Task: estimate the rev-vdW-DF2 result for WNbTaS6 [Cm] (remark: doubtful).
Answer: density of states within about 0.2 eV of the Fermi level 0.338 states/eV per atom

Task: estimate the DFT (r2SCAN) result for Hf3Ge2 [P4/mbm] (-2.4% biaxial strain in the (001) plane).
Answer: lattice constant a 6.944 Å, lattice constant c 3.775 Å, density 12.42 g/cm³, mean distance to the nearest neighbour 2.651 Å, shortest distance from Ge to its first shell of neighbours 2.550 Å and longest distance from Ge to its first shell of neighbours 2.832 Å
Experiment gives unstrained Hf3Ge2 (U3Si2 type, P4/mbm) a = 7.06, c = 3.72 Å.

Q: What does DFT-LDA give for NiAgCu6 [P2/m] (at 5 GPa)?
A: The density of states within about 0.2 eV of the Fermi level is 0.351 states/eV per atom.

Task: estimate the DFT (r2SCAN) result for Sn2Fe5Si [Cmmm] (remark: not the ground state; doubtful: it relaxed to a cell whose proportions differ from the given one's by over 8%).
Answer: net magnetic moment 1.21 μB/atom

Task: estimate the DFT (r2SCAN) result for ordered In0.75Ga0.25Sb0.25As0.75 [R3m] (at p = 4 GPa).
Answer: lattice constant a 4.239 Å, lattice constant c 41.48 Å, density 5.870 g/cm³, mean distance to the nearest neighbour 2.548 Å and mean distance from the Sb site to its 4 nearest neighbours 2.641 Å

Task: estimate the hybrid DFT (HSE06) result for ZnHgCu3 [C2/c].
Answer: formation energy 0.00 eV/atom

Task: estimate the DFT (r2SCAN) result for Hg2PbTe3 [P-3m1] (at p = 2 GPa).
Answer: volume 29.1 Å³/atom

Q: What does PET-OMAD-S (machine-learned potential) give for ordered Mg0.5Zn0.5SnTe2 [Pmm2]?
A: The formation energy is -0.26 eV/atom.

Task: estimate the DFT (r2SCAN) result for Sn4PtS8Se2 [P3m1].
Answer: calculated band gap 0.60 eV

Task: estimate the DSH result for alpha-UH2O4.
Answer: calculated smallest direct gap 5.968 eV

Task: estimate the DFT (r2SCAN) result for SrAs [C2/m].
Answer: formation energy -1.10 eV/atom

Q: What does HSE06+D3(BJ) give for TaMo3Se7Te [P3m1]?
A: The calculated band gap is 0.00 eV.

Task: estimate the vdW-DF result for ordered NaRbTe0.5Se0.5 [Imma].
Answer: calculated band gap 1.92 eV

Task: estimate the rev-vdW-DF2 result for Sn3Nb2S6Se4 [P3m1].
Answer: density of states within about 0.4 eV of the Fermi level 0.310 states/eV per atom

Q: What does hybrid DFT (HSE06) give for dibarium ferrite [P4/mmm] (two-up, two-down spin sequence) (remark: doubtful)?
A: The calculated band gap is 0.82 eV.

Q: What does HSEsol give for C4H6O2 [Fdd2] (at 4 GPa)?
A: The calculated band gap is 6.05 eV.

Q: What does DFT (PBEsol) give for ordered Hf0.25Zr0.75CoPtIn [P-43m]?
A: The formation energy is -0.53 eV/atom.

Q: What does SCAN give for Sc3Te4 [C2/m]?
A: The density of states within about 0.2 eV of the Fermi level is 0.495 states/eV per atom.

Task: estimate the DFT (r2SCAN) result for Ruddlesden-Popper strontium orthostannate [I4/mmm] (-2% [110] uniaxial strain).
Answer: energy relative to the unstrained cell 3.332 meV/atom and uniaxial stress, positive in tension -3.421 GPa

Q: What does rev-vdW-DF2 give for nitrogen [P-1]?
A: The lattice constant a is 3.943 Å, the lattice constant b is 3.946 Å, the lattice constant c is 5.246 Å, the density is 1.140 g/cm³, the mean distance to the nearest neighbour is 1.111 Å and the shortest distance from N to its first shell of neighbours is 1.111 Å.
In experiments on N2 (solid), the density is 1.026 g/cm³ (solid nitrogen, cryogenic).

Task: estimate the hybrid DFT (HSE06) result for NiCoRu6Mo4 [Cm] (-0.75% [001] uniaxial strain).
Answer: calculated band gap 0.00 eV

Q: What does revPBE0 give for LaGeTaO6 [P42nm]?
A: The calculated smallest direct gap is 5.162 eV.

Task: estimate the DFT (r2SCAN) result for sodium hexafluorotantalate [P42/mcm].
Answer: calculated smallest direct gap 6.852 eV

Task: estimate the DFT (PBEsol) result for GaSbAl4N2P4 [Cm].
Answer: formation energy -0.45 eV/atom